Simulation summary

r2SCAN+rVV10 predicts that MnCuP2S6 [C2] has a density of 3.14 g/cm³, an energy above competing phases of 25 meV/atom and a cohesive energy of 3.78 eV/atom.

r²SCAN predicts that the (110) surface of Zr3Ge [P42/n] has an adsorption energy of H by r2SCAN of -0.99 eV.

r2SCAN+rVV10 predicts that Sn2AsTe [R-3m] has a density of 6.42 g/cm³, an energy above competing phases of 50 meV/atom, a cohesive energy of 3.26 eV/atom and a states at Fermi level of 0.33 per eV per atom.

r²SCAN gives the (221) surface of Tm3BO6 [Cmc21] a surface energy of 1.17 J/m².

r2SCAN0 predicts that RuNa7K8C16 [Pm] has a volume of 18.5 Å³ per atom.

r2SCAN+rVV10 predicts that NaLi2Ba3Lu2YO9 [C2221] has a volume of 14.4 Å³ per atom.

r2SCAN+rVV10 predicts that Hg7ReP16 [Amm2] has a volume of 20.9 Å³ per atom.

r²SCAN gives WHf3C4 [P6_3/mmc] a net moment of 0.00 μB per atom.

r2SCAN+rVV10 predicts that AgLi2As [Cmcm] has a shear modulus of 17 GPa and a Young's modulus of 45 GPa.

PBEsol, at the ground state's structure predicts that Al2Mg2Ba2Li2GeSiN8 [C2] has an estimated depth of Ce³⁺'s 5d level below the conduction band of 0.81 eV.

r2SCAN+rVV10 gives Sn2KRbO3 [P2_13] a shear modulus of 18 GPa and a Young's modulus of 46 GPa.

r2SCAN+rVV10 gives CsY2CuTeSe3 [Cmcm] an energy of formation of -1.68 eV per atom.

r²SCAN gives the (0001) facet of Zr19N20 [P-3m1] a work function of 6.66 eV.

r²SCAN predicts that GaPtCoSc [F-43m] has a shear modulus of 63 GPa and a Young's modulus of 165 GPa.

r²SCAN predicts that VAl38N39 [Cm] has a calculated band gap of 1.47 eV.

HSE06 predicts that Ni4Bi7AsO24 [P2/c] has a volume of 12.0 Å³ per atom.

r²SCAN gives the (0001) facet of Au2Zr2N [R-3m] a surface energy of 1.01 J/m².

r²SCAN predicts that the (0001) facet of Au2V4C3 [P-6m2] has an adsorption energy of whole H2O in r2SCAN of -0.24 eV.

r2SCAN+U predicts that Sr2Ca3V3O13 [P-1] has a density of 3.68 g/cm³ and an energy above competing phases of 6 meV/atom.

r²SCAN gives WGeSi [P4/nmm] a volume of 15.0 Å³ per atom.

G₀W₀@r2SCAN (with r2SCAN's spin-orbit coupling added) gives GeSiO4 [P3_121] a calculated least direct gap by G0W0 with spin-orbit coupling of 8.32 eV and a calculated excess of the least direct gap over the band gap by G0W0 with spin-orbit coupling of 0.12 eV.

PBE0 predicts that BaCaO4 [P-1] has an energy of formation of -1.91 eV per atom.

r²SCAN predicts that Hf5Co2Ni10 [Imm2] has a shear modulus of 73 GPa and a Young's modulus of 193 GPa.

r²SCAN gives LuAsO4 (lutetium orthoarsenate) [I4_1/a] a density of 7.76 g/cm³, an energy above competing phases of 8 meV/atom and a cohesive energy of 5.67 eV/atom.

G0W0 with spin-orbit coupling gives Ga2Ge2AsTe [P-3m1] a calculated band gap of 0.70 eV.

r2SCAN+rVV10 gives the (110) facet of SnIn2ZnN4 [Pmn2_1] an ionization potential of 5.54 eV.

r²SCAN gives Al16P8I13Br11 [P1] a net moment of 0.00 μB per atom.

r²SCAN predicts that W2Y4CaO12 [C2/m] has a net moment of 0.00 μB per atom.

HSE06 predicts that Te2S3O13 [C2] has a calculated band gap of 4.59 eV.

r2SCAN+rVV10 predicts that Sn9PbO20 [P2/m] has a shear modulus of 92 GPa and a Young's modulus of 240 GPa.

r2SCAN+U predicts that Ni5O8 [P3_121] has a bulk modulus of 161 GPa.

r²SCAN predicts that InScLi2O4 [I-4m2] has a volume of 10.5 Å³ per atom.